First-principles data

chlorine-covered α-cristobalite SiO2(101) at 4.9 Cl atoms/nm², etch step (*O)3SiCl + HF(g) + NH3(g) → (*O)3SiF + HCl(g) + NH3(g) (HF replacing Cl, with NH3 as the proton's relay), simulation box with 1.63 nm² in-plane area
functional: r²SCAN+rVV10
bond length d_Si–F in the product for the bond formed in the reaction: 1.57 angstrom